First-principles data

r2SCAN run on zirconium oxide in P4₂/nmc, Cu-on-Zr substitution (remark: this charge state isn't settled) finished: copper Bader net charge at a total defect charge of +7 = 1.37 e, copper Bader net charge at a total defect charge of +6 = 1.38 e, copper Bader net charge at a total defect charge of -1 = 1.45 e, copper Bader net charge at a total defect charge of -2 = 1.24 e, copper Bader net charge at a total defect charge of -3 = 0.81 e
rev-vdW-DF2 run on ligand dissociation over Si-terminated Mo₃Si(110) (*Mo((CH₃)₃CN) → *Mo + *(CH₃)₃CN) finished: molybdenum-carbon distance in the activated complex (bond being broken) = 2.82 Å, TS imaginary mode frequency with a frozen slab (absolute value) = 60 cm⁻¹, net atomic Bader charges summed over the adsorbate in the transition state = -0.90 e, ZPE correction to E_a,fwd = -0.03 eV
r2SCAN molecular dynamics run on initially bare α-quartz SiO2(0001), closed by siloxane bridges, then modified (added HF: 0.7 per nm²), recoil ejection of F from the surface, outermost F atom with 1 F-Si bond to the surface, recoil along the outward surface normal, 1.44 nm² cell, 0 K (remark: not checked against measurements; from the kinematics of one elastic head-on hit from behind, so not a sputtering threshold) finished: incident He ion energy E_i at which T_max reaches the recoil threshold = 14.1 eV, incident Ne ion energy E_i at which T_max reaches the recoil threshold = 8.14 eV, incident Ar ion energy E_i at which T_max reaches the recoil threshold = 9.31 eV, incident Kr ion energy E_i at which T_max reaches the recoil threshold = 13.5 eV, incident Xe ion energy E_i at which T_max reaches the recoil threshold = 18.4 eV, incident e⁻ energy at the onset of ejection by direct momentum transfer = 66.1 keV
rev-vdW-DF2 run on reaction Sc(Me-amd)3* → Sc(CH3NC(CH3)NCH2)(Me-amd)2* + H* on Al/Sc-terminated Al3Sc(111), Me-amd: N,N'-dimethylacetamidinate finished: carbon-hydrogen distance in the activated complex (bond being broken) = 1.72 Å, TS imaginary mode frequency with a frozen slab (absolute value) = 797 cm⁻¹, net atomic Bader charges summed over the adsorbate in the transition state = -1.25 e, ZPE correction to E_a,fwd = -0.22 eV
ωB97M(2) with measured sublimation enthalpies run on reaction Rh(Me-amd)(CO)2(g) + 6 N2O(g) → Rh(s) + 4 CO2(g) + 2 HCN(g) + 7/2 H2(g) + 6 N2(g), Me-amd: N,N'-dimethylacetamidinate (remark: the same calculation in ωB97M-V missed its lab check) finished: 298 K reaction enthalpy = -16.07 eV
HSE06-D3(BJ)//r2SCAN+rVV10 run on amorphous Si3N4 with 4.3 NH2 and 4.3 NH per nm², reaction [C4H11O3Si]* + Ru(tmm)(CO)3 → [C4H11O3Si]Ru(tmm)(CO)2* + CO (Ru(tmm)(CO)3 = tricarbonyl(trimethylenemethane)ruthenium) at a full inhibitor layer of butyltrihydroxysilane (bound by Si(nBu)(OH)3 + NH2* → SiC4H11O3* + NH3; 3.4 per nm²), less one molecule per cell,, 1.16 nm² cell (remark: not checked against measurements; its edge-sharing tetrahedra may be unusually reactive; one patch of a glass that a learned potential made; the reference layer relaxed to a lower form; the slab has a lower form) finished: energy of the transition state with respect to the separated reactants = 1.25 eV, activation energy from the adsorbed state = 1.95 eV, adsorbed-product state energy with respect to the isolated reactants = 0.89 eV, ΔE_rxn (separated reactants → separated products) = 0.91 eV
transition-state theory on ωB97M-V//r2SCAN+rVV10 run on H/Si(001)-(2×1), reaction GeH4(g) + H* → GeH3* + H2(g) (exchange with a surface group; the molecule's Ge atom gives one of its own H atoms to the leaving group, and takes the surface's) at a surface Si atom, surface cell area 2.36 nm² (remark: not checked against measurements) finished: log rate (base 10, s⁻¹ per free site) with the gas at 1 Torr as the initial state, at 400 °C = -10.1, log rate (base 10, s⁻¹ per free site) with the gas at 1 Torr as the initial state, at 600 °C = -6.6, log rate (base 10, s⁻¹ per free site) with the gas at 1 Torr as the initial state, at 800 °C = -4.3, log rate (base 10, s⁻¹ per free site) with the gas at 1 Torr as the initial state, at 1000 °C = -2.8, lg(k/s⁻¹), adsorbed state → TS, at 400 °C = -2.8, lg(k/s⁻¹), adsorbed state → TS, at 600 °C = 1.0
ωB97M-V//ωB97X-D3(BJ) run on gas-phase dissociative ionization e⁻ + VO(OiPr)2 → VO(OiPr) + OiPr⁺ (rearranged) + 2 e⁻ (remark: not checked against measurements) finished: thermochemical threshold at 0 K = 9.79 eV
rev-vdW-DF2 run on reaction Ni(CH2CHCH2)(Cp)* → Ni(Cp)* + CH2CHCH2* on Ni(111) (remark: this method missed its lab check; the path may rise further; only an estimate, as no saddle converged) finished: energy barrier for the surface reaction from the adsorbed initial state = 0.65 eV, E_TS relative to the gas-phase reactant = -0.43 eV
HSE06-D3//r2SCAN+rVV10 run on TiCl4 adsorbed on bare amorphous HfO2, coverage 0.84 per nm², intact (remark: not checked against measurements; partly dissociated, with a bond stretched by over 18%; one small patch, and a learned potential made the glass) finished: adsorption energy, defined as E(adsorbate/surface) − E(surface) − E(free adsorbate) = -3.50 eV
harmonic transition-state theory on r2SCAN+rVV10//rev-vdW-DF2 run on dissociation of adsorbed SiHF into adsorbed SiF and H on Mo(110) (remark: the same calculation in rev-vdW-DF2 missed its lab check on barriers) finished: log₁₀ of the forward rate constant k_f (s⁻¹) at 200 °C = 11.5, log₁₀ of the forward rate constant k_f (s⁻¹) at 300 °C = 11.8, log₁₀ of the forward rate constant k_f (s⁻¹) at 400 °C = 11.9, log10 k_b (s⁻¹ per site, unit coverages) at 300 °C = 7.9
RPBE//rev-vdW-DF2 run on the reaction cyclo[C(CHCH2)CCHCHCH]* → cyclo[C(CH)CCHCHCH]* + CH2* on Si-terminated IrSi(011) (axes b < a < c) (remark: not checked against measurements) finished: reaction energy with each species adsorbed separately = 0.22 eV